We ran PBE0-D3(BJ) on r2SCAN+rVV10 geometries on the reaction Si-O + H2S → Si-SH + H-O of one molecule with one Si-O bond in Si40O40N18C10H14 model of amorphous SiOCN with 11 at.% hydrogen (at one 1.61 Å bond picked as typical, with the attacked Si bonded to 2 O, 1 N and 1 C, and the leaving O to 2 Si at an angle of 152° to the bond) (remark: not checked against measurements; the glass is a bond-switching model) and found that its initial-state energy (molecule next to the bond) referenced to the free gas and the bare glass is 0.38 eV.

When Rh(acac)3* ⟶ Rh(acac)2* + acac* over Rh(111) at a precoverage of 5.7 CO nm⁻² (1.57 nm² cell, acac: acetylacetonate) is calculated with r2SCAN+rVV10//rev-vdW-DF2 (remark: the same calculation in rev-vdW-DF2 missed its lab check on clean surfaces' barriers; the saddle has no imaginary mode on a rigid slab; DFT didn't follow the whole path; the slab's lower magnetic state isn't used), the forward activation barrier from the adsorbed reactant is 1.48 eV.

We ran DFT-HSE06 on a nearest-neighbor Be_Si–Sc_Si pair in 4H-SiC (in its lowest form at each charge) (remark: it may have changed its form; not checked against measurements) and found that its defect level E(0/-1) − E_v, (001) biaxial strain of -2% is 0.234 eV and its defect level E(0/-1) − E_v, (001) biaxial strain of +2% is 0.615 eV.

We ran r2SCAN+rVV10//rev-vdW-DF2 on the reaction Zr(N(CH3)2)3* → Zr(N(CH3)2)2* + N(CH3)2* on Al-terminated D023-ZrAl3(110) (remark: the same calculation in rev-vdW-DF2 missed its lab check) and found that its forward activation barrier from the adsorbed reactant is 1.09 eV.

We ran transition-state theory on r2SCAN+rVV10 on the etch step (*N)Si(OH)3 + H2O(g) → *NH + Si(OH)4(g) (H2O breaking the last Si-N back bond; once the site has reacted with 2 H2O) on β-Si3N4(0001) surface with 6.0 OH groups and 6.0 NH groups per nm² (1.50 nm² cell) (remark: this method missed its lab check on barriers; the reference surface relaxed to a lower form; the surface is metastable, as it has a lower form) and found that its log10 of the elementary-step rate per free surface site in s⁻¹ from the gas at p = 1 Torr and T = 25 °C is -18.1, its log10 of the elementary-step rate per free surface site in s⁻¹ from the gas at p = 1 Torr and T = 250 °C is -9.7, its log10 of the elementary-step rate per free surface site in s⁻¹ from the gas at p = 1 Torr and T = 600 °C is -5.1, its base-10 logarithm of the first-order rate constant in s⁻¹ for reaction of the adsorbed reactant at 25 °C is -17.8, its base-10 logarithm of the first-order rate constant in s⁻¹ for reaction of the adsorbed reactant at 250 °C is -4.9 and its base-10 logarithm of the first-order rate constant in s⁻¹ for reaction of the adsorbed reactant at 600 °C is 2.0.

When Ir on Al's site in wurtzite AlN (P63mc) (charge -2, spin 1, about C3v symmetry) is calculated with DD-PBE0 on HSE06 geometries, the N↑ − N↓ summed over all Al atoms is 0.17 electrons, the N↑ − N↓ summed over all Ir atoms is 1.33 electrons and the N↑ − N↓ summed over all N atoms is 0.51 electrons.

We ran DFT-PBEsol on polar orthorhombic (Pca21) Hf0.5Zr0.5O2 with Sr on 3.12% of the cation sites and compensating vacancies on 1.56% of the O sites ((001) film at 0% biaxial strain, one quasi-random Zr16Hf15SrO63 cell, uniform polarization reversal with oxygen crossing the cation planes, through Pbcm) (remark: not checked against measurements) and found that its ferroelectric switching barrier is 149.8 meV per formula unit, its end-point energy difference of the switching path (final minus initial) at fixed dopant arrangement is 0.6 meV per formula unit and its c-axis spontaneous polarization, half the polarization change on switching is 65.1 μC/cm2.

We ran optB88-vdW//rev-vdW-DF2 on the surface step SiH3CH3(ads) → CH3(ads) + SiH3(ads) on Co/Si-terminated CoSi(100) with a preadsorbed Cl coverage of 8.5 nm⁻² (1.17 nm² cell) (remark: the same calculation in rev-vdW-DF2 missed its lab check on clean surfaces' barriers; the saddle has no imaginary mode on a rigid slab; the layer rearranges into a higher form than its reference, and a lower one may exist) and found that its TS energy vs. gas-phase reactant is 2.91 eV.

We ran transition-state theory on HSE06-D3(BJ)//r2SCAN+rVV10 with a ωB97M-V cluster correction on the etch step (*O)3SiF + HF(g) + H2O(g) → (*O)2SiF2 + *OH + H2O(g) (HF breaking the Si-O back bond, with H2O as the proton's relay; biaxially strained by +2%) on low-cristobalite SiO2(101) carrying 4.9 single silanol (≡Si–OH) sites per nm² (1.70 nm² cell) (remark: r2SCAN+rVV10 missed its lab check on barriers; a higher saddle may lie on the way; a lower path may exist) and found that its base-10 logarithm of the first-order rate constant in s⁻¹ for reaction of the adsorbed reactant at 25 °C is -9.7, its base-10 logarithm of the first-order rate constant in s⁻¹ for reaction of the adsorbed reactant at 250 °C is -0.8 and its base-10 logarithm of the first-order rate constant in s⁻¹ for reaction of the adsorbed reactant at 600 °C is 3.9.

When an O atom (bonded to 1 Ga and 2 Zn; 3.23 Å from the defect) at interstitial H (charge -1; as a hydroxyl; nearest metals Zn at 2.5 Å, Zn at 2.6 Å, Zn at 2.7 Å, Zn at 2.8 Å and Zn at 2.9 Å) in amorphous Ga-Zn-O with Ga:Zn = 1:5 is calculated with DFT-r2SCAN (remark: such values missed their lab check; a learned potential made the glass; metals trap two of the electrons, and in HSE06 such forms are almost never as stable as charge +1; includes a lasting rearrangement of the glass), the C_Q(¹⁷O) is 3.57 MHz and the asymmetry η_Q of the quadrupole coupling tensor is 0.51.

When dissociation of adsorbed SiCl2F2 into SiClF2* and Cl* on Si-terminated Mo5Si3(110) is calculated with optB88-vdW//rev-vdW-DF2 (remark: the same calculation in rev-vdW-DF2 missed its lab check), the forward activation barrier from the adsorbed reactant is 0.54 eV and the TS energy vs. gas-phase reactant is 0.10 eV.

When the silicon nitride wet-etch step in which aqueous H3O⁺ breaks the Si-N bond of the model cluster Si(NH2)3-NH2 by acid hydrolysis (6 further explicit waters, etchant at 1 mol/L, associative path) is calculated with PBE0-D3(BJ)/SMD//B3LYP-D4 (remark: this method missed its lab check; in ωB97M-V/SMD it lies below a neighboring minimum, so is no barrier from that side), the ΔG‡(TS2, H transfer) measured from the separated reactants at 25 °C is -26.8 kJ mol⁻¹ and the free energy of the third transition state (2 hydrogen transfers) relative to the isolated reactants at 25 °C is -29.2 kJ mol⁻¹.